We ran HSE06 on r2SCAN geometries on a Zn atom (bonded to 4 O; 2.01 Å from the defect) at an O vacancy (charge +2; the missing O was bonded to 2 Ga and 1 Zn; nearest metals Ga at 1.8 Å, Zn at 2.0 Å, Ga at 2.1 Å, Ga at 3.3 Å and Ga at 3.7 Å) in amorphous InGaZnO4 of low density (5.53 g/cm³) (remark: such values missed their lab check; a learned potential made the glass; the sign means little, as η is near 1) and found that its zinc-67 quadrupolar coupling C_Q is 20.5 MHz.